First-principles data

Formula, Symmetry, System, Theory, Result
LaScHg, #129, -, "r2SCAN, with independent particles", film k at 193 nm 1.83; film refractive index at 193 nm 1.34; thickness for OD 3 at 193 nm 60 nm
MgHfO3, R3c, -, r²SCAN, calculated direct gap E_g^dir 5.92 eV
CaTa2Al4, #139, spin-orbit: if heavy, "derived from Eliashberg theory (on r2SCAN's linear response, with PBEsol's spin-orbit correction)", pair-breaking current density in the absence of defects 0.85 MA/cm²
In5P3Te3, #25, -, Boltzmann equation in the hybrid HSE06, off-diagonal share of the lattice thermal conductivity at 300 K in an HSE06 BTE calculation 1.18 %; average fractional linewidth Γ/ω at T = 300 K from the HSE06 phonon BTE 1.00 %
CePa2O7, #166, -, HSE, calculated energy band gap 2.96 eV
Rb2Cd3SnP4(11-1), #8, -, r²SCAN, surface formation energy 0.43 J/m2
LiCa3Te4, #221, -, r2SCAN+rVV10, "ω_p,a 1.93 eV; b-axis plasma frequency 1.93 eV; unscreened plasma frequency along c 1.93 eV; intraband plasma frequency maximised over crystal directions 1.93 eV"
Ag2CuSbS4, #121, -, r²SCAN, ΔH_f -0.20 eV/atom